Computed values

WC gives ordered GaP₀.₅As₀.₅ (Cm) (ε_[100] = +1.5%, uniaxial) an E_strained − E_unstrained of 1.783 meV per atom and a uniaxial normal stress (compression negative) of 1.733 GPa. HSE06 gives a two-dimensional crystal of SbVC₂ (biaxial in-plane strain ε = +1.2%) a computed minimum direct band gap of 1.818 eV.